Li2AsPS6 [Cm], +1% biaxial strain in the (100) plane by PBE+SOC => conduction-band effective mass 2.40 m0
PbCdSSe [P3m1, trigonal] by SCAN => conduction-band effective mass 0.28 m0
Pb₃Sc₂O₅F₂ [I4/mmm, tetragonal] by GGA-PBEsol (remark: doubtful) => conduction-band effective mass 0.43 m0
Li₂TaNbO₆ [C2, monoclinic], uniaxial [010] strain of +0.5% by GGA-PBE (remark: doubtful) => conduction-band effective mass 3.94 m0